Task: estimate the r2SCAN and r2SCAN+rVV10 result for kaolinite (Al2Si2O5(OH)4) (remark: signs depend on the cell's orientation).
Answer: Pockels coefficient (r41) 0.05 pm/V, Pockels coefficient (r23) -0.03 pm/V, Pockels coefficient (r42) -0.02 pm/V, Pockels coefficient (r11) 0.02 pm/V, Pockels coefficient (r22) 0.00 pm/V and Pockels coefficient (r51) 0.00 pm/V

Task: estimate the r²SCAN result for orthorhombic CsGeB3O7 [Pna21, no. 33] (remark: signs depend on the cell's orientation).
Answer: Pockels coefficient (r33) -1.60 pm/V, Pockels coefficient (r23) 1.27 pm/V, Pockels coefficient (r51) 0.95 pm/V, Pockels coefficient (r42) 0.90 pm/V and Pockels coefficient (r13) 0.62 pm/V

Q: What does r2SCAN and r2SCAN+rVV10 give for monoclinic CaB2N2H10 [C2, no. 5] (remark: signs depend on the cell's orientation)?
A: The Pockels coefficient (r22) is -1.15 pm/V, the Pockels coefficient (r61) is -0.56 pm/V, the Pockels coefficient (r12) is 0.41 pm/V, the Pockels coefficient (r63) is 0.40 pm/V, the Pockels coefficient (r41) is 0.26 pm/V and the Pockels coefficient (r43) is 0.23 pm/V.

Task: estimate the r²SCAN result for Zn3GaB6PO12 [R3m] (remark: signs depend on the cell's orientation).
Answer: Pockels coefficient (r33) 0.96 pm/V, Pockels coefficient (r22) 0.41 pm/V, Pockels coefficient (r51) -0.14 pm/V and Pockels coefficient (r13) -0.07 pm/V

Task: estimate the r2SCAN and r2SCAN+rVV10 result for epsilon-InSe [P-6m2, no. 187] (remark: signs depend on the cell's orientation).
Answer: Pockels coefficient (r22) 3.17 pm/V

Q: What does r2SCAN and r2SCAN+rVV10 give for MgCdTe2 [Pm] (remark: signs depend on the cell's orientation)?
A: The Pockels coefficient (r51) is 0.89 pm/V, the Pockels coefficient (r13) is 0.79 pm/V, the Pockels coefficient (r53) is -0.15 pm/V and the Pockels coefficient (r31) is 0.07 pm/V.

Q: What does r2SCAN and r2SCAN+rVV10 give for rhombohedral MgZnTeSe [R3m, no. 160] (remark: signs depend on the cell's orientation)?
A: The Pockels coefficient (r22) is -1.95 pm/V, the Pockels coefficient (r33) is 1.88 pm/V, the Pockels coefficient (r13) is -1.09 pm/V and the Pockels coefficient (r51) is -0.82 pm/V.

Q: What does r²SCAN give for triclinic BiCuMo2O8 [P1, no. 1] (remark: signs depend on the cell's orientation)?
A: The Pockels coefficient (r11) is 12.1 pm/V, the Pockels coefficient (r23) is 8.77 pm/V, the Pockels coefficient (r21) is 5.66 pm/V, the Pockels coefficient (r13) is 4.59 pm/V, the Pockels coefficient (r61) is -4.44 pm/V and the Pockels coefficient (r22) is 4.12 pm/V.

Task: estimate the r²SCAN result for orthorhombic Ca5Zr3F22 [P21212, no. 18] (remark: signs depend on the cell's orientation).
Answer: Pockels coefficient (r52) 0.22 pm/V, Pockels coefficient (r63) -0.19 pm/V and Pockels coefficient (r41) -0.01 pm/V

Q: What does r²SCAN give for monoclinic SbB3O6 [C2, no. 5] (remark: signs depend on the cell's orientation)?
A: The Pockels coefficient (r61) is -3.94 pm/V, the Pockels coefficient (r43) is -2.88 pm/V, the Pockels coefficient (r63) is 2.87 pm/V, the Pockels coefficient (r41) is 2.39 pm/V, the Pockels coefficient (r12) is -1.79 pm/V and the Pockels coefficient (r22) is -1.50 pm/V.

Q: What does r²SCAN give for BaGeB2S6 [P1] (remark: signs depend on the cell's orientation)?
A: The Pockels coefficient (r62) is -0.65 pm/V, the Pockels coefficient (r63) is 0.48 pm/V, the Pockels coefficient (r42) is 0.48 pm/V, the Pockels coefficient (r41) is 0.46 pm/V, the Pockels coefficient (r52) is 0.44 pm/V and the Pockels coefficient (r23) is 0.09 pm/V.

Task: estimate the r²SCAN result for RbOH [Cmc21] (remark: signs depend on the cell's orientation).
Answer: Pockels coefficient (r23) 1.99 pm/V, Pockels coefficient (r13) 1.41 pm/V, Pockels coefficient (r42) 0.86 pm/V, Pockels coefficient (r33) 0.71 pm/V and Pockels coefficient (r51) -0.44 pm/V